First-principles data

[r²SCAN+D3(BJ)] GaSe (gallium selenide), isolated sheet, two layers, turned 180°, Se over a hollow: interlayer binding energy of the bilayer = 0.251 J m-2
[LDA] wolframite-type ScNbO4 (P2/c): average volume per atom = 11.1 A^3/atom
[SevenNet-0 (machine-learned potential)] TiRuRhCo (Pmmm): arithmetic mean of the Voigt and Reuss shear moduli = 41.77 GPa, polycrystalline Young's modulus (Hill) = 117.6 GPa, highest Gamma-point phonon wavenumber of the calculated cell = 222.6 cm-1, isotropic Poisson ratio (VRH) = 0.407, vL (polycrystal) = 5.288 km/s, transverse acoustic velocity vT in polycrystalline form = 2.090 km/s
[r²SCAN] Pb2Cd2Se2TeS (Pm, monoclinic), 1 + 1 superlattice: mean Te–neighbor distance (6 nearest neighbors) = 3.104 angstrom, mean S–neighbor distance (6 nearest neighbors) = 2.942 angstrom
[LDA] Co3Pd (Imm2, orthorhombic) (remark: doubtful: it includes the strain energy of another functional's geometry): formation energy = 0.10 eV atom⁻¹
[PET-OMAD-S+D3(BJ) (machine-learned potential)] SnSSe, isolated sheet, two layers, parallel, S over S: interlayer binding energy of the bilayer = 0.504 J m-2
[LDA+SOC] GaS (gallium(II) sulfide), isolated sheet, two layers, parallel, S over S: conduction band minimum below the vacuum level = 4.13 eV
[LDA] SnGeSTe (Pmc21): calculated band-gap energy = 0.19 eV
[GGA-PBEsol] Mn2NiCuBi2 (P-4m2, tetragonal): ρ = 9.619 g/cc, average nearest-neighbor distance = 2.611 angstrom, cell length a = 4.284 angstrom, c-axis lattice parameter = 6.116 angstrom, mean Bi–neighbor distance (10 nearest neighbors) = 2.876 angstrom
[GGA-PBE] Fe2MnCoB4 (Pm), 1 + 1 superlattice: density of states N(E) averaged over approximately EF ± 0.4 eV = 0.688 states/eV per atom, degree of spin polarisation around EF = -51.20 %, largest atomic spin magnetic moment = 1.592 Bohr magnetons
[HSE] ZrS2, sheet, two layers, parallel, S over Zr: IP = 7.02 eV
[PET-MAD-S 1.6 (machine-learned potential)] Mg3Zn3SSe5 (Cm, monoclinic), 1 + 1 superlattice: average volume per atom = 23.9 A^3/atom
[PET-OMat-S (machine-learned potential)] Cd4TeSSe2 (Cm), 1 + 1 superlattice: formation energy = -0.42 eV atom⁻¹
[HSE06@PBE] ZrSSe, isolated sheet, two layers, turned 180°, S over Zr (remark: doubtful): IP = 6.24 eV
[LDA] TiMoN2 (P-6m2, hexagonal): density of states N(E) averaged over approximately EF ± 0.4 eV = 0.499 states/eV per atom
[optB88-vdW] TiSe2, sheet, two layers, parallel, Se over Se: density of states N(E) averaged over approximately EF ± 0.2 eV = 0.285 states/eV per atom